DFT results

the reaction Ir(C2H4)2(Cp)* → Ir(cyclo[CCHCHCHCH])(C2H4)2* + H* on Ir(211) precovered with 7.7 CO per nm² (1.82 nm² cell) was studied in harmonic transition-state theory on rev-vdW-DF2 (remark: this method missed its lab check on clean surfaces' barriers; the barrier may be far too high, as the top wasn't joined to the reactant; no saddle, as the path falls straight to the products; may be too fast, as any rise to the separated fragments isn't counted), where its log10 of the rate constant of the forward reaction in s⁻¹ at 200 °C equals 0.9, its log10 of the rate constant of the forward reaction in s⁻¹ at 300 °C equals 2.8 and its log10 of the rate constant of the forward reaction in s⁻¹ at 400 °C equals 4.2.
Within harmonic transition-state theory on RPBE//rev-vdW-DF2, CH₃CH₂OH* → CH₃CH₂O* + H* on Ru(0001) precovered with 2.9 PF₃/nm² (simulation cell of 1.02 nm² in the surface plane) is found to have a log10 of the rate constant of the forward reaction in s⁻¹ at 200 °C of 5.9, a log10 of the rate constant of the forward reaction in s⁻¹ at 300 °C of 7.2, a log10 of the rate constant of the forward reaction in s⁻¹ at 400 °C of 8.1 and a log10 of the site-normalized backward rate constant in s⁻¹ at unit coverages, 300 °C of 3.3.
Within harmonic transition-state theory on r2SCAN+rVV10//rev-vdW-DF2, the reaction Mo(PhEt)2* → Mo(PhEt)* + PhEt* on Mo(110) precovered with 9.1 NH per nm² (1.75 nm² cell, PhEt: ethylbenzene) (remark: the same calculation in rev-vdW-DF2 missed its lab check on clean surfaces' barriers; the program warned about an electronic state; the layer has a lower arrangement that the search missed; the path may rise further; only an estimate, as no saddle converged; may be too fast, as any rise to the separated fragments isn't counted) is found to have a log10 of the rate constant of the forward reaction in s⁻¹ at 200 °C of -1.5, a log10 of the rate constant of the forward reaction in s⁻¹ at 300 °C of 1.0 and a log10 of the rate constant of the forward reaction in s⁻¹ at 400 °C of 2.8.
Within harmonic transition-state theory on RPBE//rev-vdW-DF2, CH₃OH* → CH₃O* + H* on Rh(111) precovered with 3.0 PF₃/nm² (simulation cell of 1.01 nm² in the surface plane) is found to have a log10 of the rate constant of the forward reaction in s⁻¹ at 200 °C of 4.9, a log10 of the rate constant of the forward reaction in s⁻¹ at 300 °C of 6.3, a log10 of the rate constant of the forward reaction in s⁻¹ at 400 °C of 7.3 and a log10 of the site-normalized backward rate constant in s⁻¹ at unit coverages, 300 °C of 7.0.
the reaction CCHC(CC)CC* → CCHCCC* + C2* on Al/Ru-terminated RuAl(110) was studied in harmonic transition-state theory on rev-vdW-DF2 (remark: this method missed its lab check on barriers), where its log10 of the rate constant of the forward reaction in s⁻¹ at 200 °C equals 1.3, its log10 of the rate constant of the forward reaction in s⁻¹ at 300 °C equals 3.4, its log10 of the rate constant of the forward reaction in s⁻¹ at 400 °C equals 4.9 and its log10 of the site-normalized backward rate constant in s⁻¹ at unit coverages, 300 °C equals 4.9.